First-principles data

surface reaction CH3OH_ads → CH3_ads + OH_ads on NiSi2(111), Si termination by harmonic transition-state theory on r²SCAN+rVV10//rev-vdW-DF2 (remark: the same calculation in rev-vdW-DF2 missed its lab check on barriers) -> log10 of the forward rate constant in s⁻¹ at 200 °C 6.1, log10 of the forward rate constant in s⁻¹ at 300 °C 7.5, log10 of the forward rate constant in s⁻¹ at 400 °C 8.5, log10 k_b (s⁻¹ per site, unit coverages) at 300 °C -13.8, log10 of the reactive uptake coefficient per gas-surface collision at T = 300 °C -3.8
diamond-cubic Ge (space group Fd-3m), Ga on Ge's site, in its lowest form at each charge by r²SCAN -> one third of the trace of the isotropic elastic dipole tensor, Tr(P)/3, in the -1 charge state with the Fermi energy at the valence-band edge (positive if the defect expands the lattice) 0.2 eV
S_Hf point defect in suspended monolayer 1T-HfS2 by dielectric-dependent range-separated hybrid r²SCAN (remark: a charge is only barely stable) -> ground-state charge for electron chemical potential at midgap 0.00 e, highest stable charge state 2 e, stable charge state, min. -2 e
beta-Si3N4, titanium interstitial, net spin moment: 2 μB for charge 0, 1 μB for charge -1, metastable defect configuration for charge -1 by HSE (remark: one charge is never the lowest (negative U); such values missed their lab check) -> ΔE_rel at q = 0, initial geometry q = -1 0.60 eV, S (q = 0, from the q = -1 geometry) 9.2, effective phonon energy ħΩ in charge state 0, along the 0/-1 configuration coordinate 51 meV, ΔE_rel at q = -1, initial geometry q = 0 0.53 eV, S (q = -1, from the q = 0 geometry) 8.5, effective phonon energy ħΩ in charge state -1, along the 0/-1 configuration coordinate 46 meV
gaseous SiH2(NCO)⁻, singlet, anion of: dihydrido(isocyanato)silicon by ωB97X-D3(BJ) -> E_ZPE 0.752 eV, lowest harmonic vibrational wavenumber 73 1/cm, largest harmonic wavenumber 2368 1/cm
TaN (space group P-6m2), interstitial F, most stable site, F next to 3 Ta and 6 N, F taken from HF with release of H2 by PBEsol on rescaled r²SCAN geometries (remark: not checked against measurements) -> solution energy E_sol excluding zero-point energy 4.07 eV, ZPE-corrected solution energy (ZPE from r2SCAN) 4.07 eV
tetragonal (P42/nmc) HfO2 with Lu on 3.12% of the cation sites and Nb on 3.12% of the cation sites, stress-free, one quasi-random Hf30LuNbO64 cell by DFT-LDA (remark: not checked against measurements) -> mean electronic dielectric constant 5.26
amorphous InGaZnO_x (In/Ga/Zn molar ratio 2/2/1), In atom (bonded to 5 O at 2.07 to 2.25 Å), quenched sample no. 1, free of defects by r²SCAN with semicore states (remark: such values missed their lab check, which had only other elements; a learned potential made the glass) -> ¹¹⁵In quadrupolar coupling constant C_Q 349 MHz
amorphous In-Ga-Zn oxide (In:Ga:Zn = 3:1:2), O atom (bonded to 2 In and 1 Ga; 2.61 Å from the defect) at an O vacancy holding one H (charge +1; as H on metal; the missing O was bonded to 4 In; nearest metals In at 2.1 Å, In at 2.3 Å, In at 2.3 Å, In at 2.5 Å and Ga at 3.5 Å) by r²SCAN (remark: such values missed their lab check; a learned potential made the glass) -> ¹⁷O quadrupole coupling constant (C_Q) 5.42 MHz, quadrupole asymmetry parameter η 0.52
OH-terminated amorphous HfO2 (6.7 OH nm⁻²), reaction O-H* + InMe3 → O-InMe2* + CH4 (InMe3 = trimethylindium), slab cell with a surface area of 1.19 nm² by optB88-vdW//r²SCAN+rVV10 (remark: r2SCAN+rVV10 missed its lab check on barriers; one patch of a glass that a learned potential made) -> energy barrier with respect to the adsorbed state 0.42 eV, transition-state energy referenced to the reactants at infinite separation -0.74 eV
reaction Mo(CH2CHCH2)Cp(CO)2* → Mo(CH2CHCH2)(CO)2* + (Cp)* on Mo(110) precovered with 1.7 CH2CHCH2 per nm², lateral cell area: 1.75 nm² by optB88-vdW//rev-vdW-DF2 (remark: the same calculation in rev-vdW-DF2 missed its lab check on clean surfaces' barriers; a lower path may have been missed; only an estimate, as no saddle converged; DFT didn't follow the whole path) -> E_TS − E(gas-phase reactant) -1.70 eV
monolayer MoS2 with an adsorbed Rh_4 cluster, lowest-lying isomer found, unreacted with the support by rev-vdW-DF2 (remark: the same calculation in r2SCAN+rVV10 missed its lab check) -> island binding energy per atom with respect to well-separated adatoms (> 0 if bound) 0.69 eV, per-atom energy with the bulk metal as zero 2.15 eV, binding energy per atom relative to free atoms (positive = bound) 3.97 eV, fragmentation energy, N → 2 + 2 atoms, both fragments adsorbed 1.33 eV